First-principles data

| Crystal | Space group | Case | Functional | Remark | Result |
|---|---|---|---|---|---|
| attack of HF$_2$⁻, accompanied by NH$_4$⁺, that cleaves the Si–O bond of Si(OSiH$_3$)F$_2$-OSiH$_3$ (a molecular model of SiO$_2$) in water | - | associative alternative to the most favorable pathway found, 1 M etchant as a preformed complex, 3 added explicit waters | ωB97M-V/SMD//B3LYP-D4 | this method missed its lab check | Gibbs free energy barrier at 25 °C (largest rise from the reactants or any preceding minimum) 30.4 kJ mol⁻¹ |
| alpha-Al2O3 | R-3c | As on Al's site, in its lowest form at each charge | DFT-HSE06 | not checked against measurements | trap level E$_t$ − E$_v$ (0/1−) 6.08 eV; ∂(ε(0/-1) − E$_{VBM}$)/∂P 22 meV/GPa; pressure coefficient of the depth of the (0/-1) charge transition level below the conduction band edge 29 meV/GPa |
| a-SiN:H ([H] = 20 at.%, cell composition Si$_{44}$N$_{62}$H$_{26}$) | - | reaction Si-H + H2O → Si-OH + H2 of one molecule with one Si-H bond, at one 1.48 Å bond picked as typical, with the attacked Si bonded to H at 1.48, N at 1.74, N at 1.75 and N at 1.78 Å, and the leaving H to 1 Si, with the molecule beside it, before it reacts | r²SCAN+rVV10 | the glass is a bond-switching model | attacked-Si Bader charge 2.97 e; atoms-in-molecules (AIM) net charge of the leaving hydrogen -0.67 e; QTAIM charge of the molecule's O atom -1.27 e; partial charge (Bader) on the transferred H 0.64 e |
| the reaction Ru(CH3)(CO)2* → Ru(CO)2* + CH3* on Ru(0001) | - | - | harmonic transition-state theory on rev-vdW-DF2 | this method missed its lab check on barriers; no saddle, as the path falls straight to the products | log10 of the forward rate coefficient in s⁻¹ at 200 °C 7.2; log10 of the forward rate coefficient in s⁻¹ at 300 °C 8.2; log10 of the forward rate coefficient in s⁻¹ at 400 °C 8.9; base-10 logarithm of the per-site reverse rate constant in s⁻¹ at 300 °C and unit coverages 5.2 |
| α-quartz SiO2(0001) with 9.7 geminal silanols per nm² | - | etch step (*O)2SiF2 + CH2F2(g) → (*O)SiF3 + *OCH2F (CH2F2 breaking the Si-O back bond), 1.44 nm² cell | r²SCAN+rVV10 | - | ZPE correction to the activation energy from the adsorbed state -0.04 eV; ΔZPE (separated reactants → TS) -0.01 eV; ZPE correction to E$_{ads}$ (before reaction) 0.03 eV; zero-point energy difference, product minus isolated reactants 0.08 eV |
| amorphous In$_2$O$_3$ (a-In$_2$O$_3$) | - | In atom (bonded to 7 O; 3.60 Å from the defect) at an O vacancy holding one H (charge +1; as H on metal; the missing O was bonded to 3 In; nearest metals In at 1.9 Å, In at 2.0 Å, In at 2.9 Å, In at 3.6 Å and In at 3.7 Å) | HSE06 on r²SCAN geometries | such values missed their lab check, which had only other elements; a learned potential made the glass | quadrupole coupling constant C_Q of ¹¹⁵In 132 MHz |
| amorphous InGaZnO4 (cooled at 270 K/ps) | - | O atom (bonded to 1 In and 2 Ga at 1.87 to 2.13 Å), defect-free, quenched sample 3 | r²SCAN with semicore states | such values missed their lab check; a learned potential made the glass | ¹⁷O QCC (C_Q) 3.86 MHz |
| reaction Al(EtCp)Cl* → AlCl* + (EtCp)* on Al-terminated RuAl(100) | - | - | RPBE//rev-vdW-DF2 | this method puts whole depositions too far uphill | reaction energy at infinite separation of the adsorbed species 0.11 eV |
| diamond cubic silicon | - | S–vacancy pair (Va$_\text{Si}$–S$_\text{Si}$), charge -1, spin 1/2, about Cs symmetry, nucleus: Si with 3 Si at 2.36 to 2.43 Å, with the most spin, mean of 2 alike | DFT-HSE06 | sensitive to the k-mesh; rough, as it's sensitive to the k-mesh; the isotropic part lacks core polarization | isotropic ²⁹Si hyperfine parameter A$_{iso}$ -517 MHz; anisotropic ²⁹Si hyperfine constant b (A∥ = a + 2b) -20.0 MHz |
| AlMeCl2 adsorbed on amorphous HfO2 with 6.7 OH per nm² | - | coverage 0.84 per nm², intact | RPBE-D3//r²SCAN+rVV10 | not checked against measurements; partly dissociated, with a bond stretched by over 18%; one small patch, and a learned potential made the glass; counts from the monomer, though the vapour can be largely dimers | E$_{ad}$ (negative values indicate attraction to the surface) -2.12 eV |
| gaseous HfH(NMe2) | - | name: (dimethylamido)hydridohafnium | ωB97M-V//ωB97X-D3(BJ) | the spin-orbit correction may lower a closed shell slightly too much | GS spin multiplicity 1 |
| formation of SiCl$_2$* and an adsorbed hydrogen atom from SiHCl$_2$* on silicon-terminated C49-type TiSi$_2$(021) (Miller indices for a < c < b) | - | - | harmonic transition-state theory on rev-vdW-DF2 | this method missed its lab check on barriers | log10 of the forward rate coefficient in s⁻¹ at 200 °C 8.7; log10 of the forward rate coefficient in s⁻¹ at 300 °C 9.5; log10 of the forward rate coefficient in s⁻¹ at 400 °C 10.1; base-10 logarithm of the per-site reverse rate constant in s⁻¹ at 300 °C and unit coverages 7.2 |
| Mo/H/Mo sandwich with bcc (110) leads and an H coverage of 3.6 atoms/nm² | - | bottom-up layer sequence, 0° between close-packed rows | DFT-r2SCAN | an idealized interface | Q$_{Bader}$/A of the H -2.0 e/nm² |
| gaseous IrOI2 | - | name: diiodooxoiridium | r²SCAN-D4//ωB97X-D3(BJ) | not checked against measurements | IP_vert 8.57 eV; electron affinity (adiabatic) 2.71 eV |
| amorphous Si$_3$N$_4$ with 4.3×10¹⁴ cm⁻² NH$_2$ and 4.3×10¹⁴ cm⁻² NH | - | reaction [C11H19O2]* + HfCl4 → Cl* + [C11H19O2]HfCl3 at a full inhibitor layer of 2,2,6,6-tetramethyl-3,5-heptanedione (enol) (bound by Hthd + NH2* → C11H19O2* + NH3; 1.7 per nm²), less one molecule per cell,, 10 Pa gas pressure, 1.16 nm² cell | transition-state theory on HSE06-D3(BJ)//r²SCAN+rVV10 | not checked against measurements; its edge-sharing tetrahedra may be unusually reactive; one patch of a glass that a learned potential made; the reference layer relaxed to a lower form; the slab has a lower form; with estimated vibrations | log10 of the net turnover frequency in s⁻¹ at 150 °C, neglecting competing reactions -19.7; log10 of the net turnover frequency in s⁻¹ at 250 °C, neglecting competing reactions -13.4; log10 of the net turnover frequency in s⁻¹ at 350 °C, neglecting competing reactions -9.2 |
| O at an interstitial site in amorphous In-Ga-Zn oxide (In:Ga:Zn = 1:3:6 at. ratio) | - | at a site where it rests at charge 0 as a peroxide ion, with O bonded to Ga at 1.92 Å, Zn at 2.13 Å, Zn at 2.19 Å, and O bonded to Zn at 2.08 Å, Ga at 2.08 Å | DFT-HSE06 | a learned potential made the glass; not checked against measurements, and a related check on crystals missed; a single hole may be bound too weakly; one site in one model; includes a lasting rearrangement of the glass; a lower form of another sort isn't counted | correlation energy U -0.98 eV |
| hexagonal rhenium diboride | - | structure optimized with r2SCAN | r²SCAN+SOC + Boltzmann transport with a constant mean free path | the same calculation in r2SCAN missed its lab check; the mean Hall coefficient's sign depends on the scattering that is assumed; so anisotropic that a polycrystal's value can lie far from the mean | ordinary Hall coefficient R$_0$ at 295 K in a weak field parallel to a (negative for electron-like carriers) 1.70 ×10⁻¹⁰ m³/C; low-field ordinary R$_H$ (295 K, H ∥ c) -2.27 ×10⁻¹⁰ m³/C; direction-averaged ordinary low-field Hall coefficient R$_H$ at 295 K (negative for electrons) 0.374 ×10⁻¹⁰ m³/C |
| Ag adatom on Cu(100) | - | - | RPBE | the same calculation in r2SCAN+rVV10 missed its lab check on barriers | E$_a$ for hopping along the fast-diffusion direction 0.342 eV |
| amorphous In-Ga-Zn-O (In:Ga:Zn = 1:1:4) | - | Ga atom (bonded to 4 O at 1.82 to 1.87 Å) (the 2nd highest in coupling of 3 such), no defects, quench #2 | DFT-r2SCAN | such values missed their lab check; a learned potential made the glass | NQCC C_Q for Ga-71 16.1 MHz; electric field gradient asymmetry parameter 0.57 |
| gaseous 2-butyne | - | C atom (bonded to 3 H and C; one of 2 alike), isolated molecule | PBEsol ΔSCF on r²SCAN+rVV10 geometries | - | C 1s photoelectron peak position on a vacuum-referenced binding-energy scale calibrated with one experimental line 291.39 eV; C 1s CLS relative to C coordinated to 4 H in an isolated CH$_4$ molecule 0.55 eV |
| amorphous In-Ga-Zn-O (In:Ga:Zn = 4:1:1) | - | In atom (bonded to 5 O; 3.45 Å from the defect) at an O vacancy (charge +2; the missing O was bonded to 3 In and 1 Zn; nearest metals Zn at 2.1 Å, In at 2.4 Å, In at 2.7 Å, In at 2.8 Å and Ga at 3.2 Å) | LAK on r²SCAN geometries | such values missed their lab check, which had only other elements; a learned potential made the glass; includes a lasting rearrangement of the glass | quadrupole coupling constant C_Q of ¹¹⁵In 217 MHz |
| gas-phase dissociative ionization e⁻ + Sb(SiMe3)2 → Sb(SiMe3) + SiMe3⁺ + 2 e⁻ | - | - | B2GP-PLYP-D3(BJ)//ωB97X-D3(BJ) | not checked against measurements | reaction threshold energy from thermochemistry at 0 K 8.71 eV |
| bare Rh(111) | - | surface Rh atom (bonded to 9 Rh, and to Cl of the adsorbate; level with the adsorbate-free surface's top heavy atom; one of 3 alike) beside reacted ClF3 (split into Cl (on Rh) and 3 × F (on Rh)), coverage 1.01 per nm² | r²SCAN ΔSCF on r²SCAN+rVV10 geometries | its lab check passed, but had no case like this; other products may be lower | Rh 3d5/2 core-electron binding energy (CEBE) from E$_F$ on a scale anchored to one measured line 306.85 eV; E$_B$(Rh 3d5/2) − E$_B$(substrate Rh 3d5/2) -0.37 eV; Rh 3d5/2 XPS shift due to initial-state effects, measured from the substrate's own peak -0.42 eV; ΔBE_final(Rh 3d5/2) vs. substrate peak 0.05 eV |
| coincidence interface of Mo(110) with O-terminated α-quartz SiO2(0001) | - | 17:6 surface unit cells, twist angle 4.7°, in-plane strain in SiO$_2$ of -0.9% and -4.3% | DFT-r2SCAN | not checked against measurements; an idealized interface; the partner is strained, as a thick film wouldn't be; the partner has distorted; the bare oxygen-rich face may have a lower form; its electronic or magnetic state is unsure | work of cleaving inside the Mo, leaving its interfacial layer attached 5.90 J m⁻² |